Simulation summary

At the DD-r²SCANH with spin-orbit coupling level, Hg4SeF6 (Fd-3m) shows a lowest direct band-to-band transition energy minus band gap in DD-r2SCANH of 0.00 eV.

Measurements on Tl3PS4 (Pnma) find a band gap of 2.2 eV (from P K emission and absorption edges, error 0.3 eV, X-ray emission and absorption). At the hybrid DFT (HSE06) level, Tl3PS4 (P63) shows a computed Eg of 2.84 eV.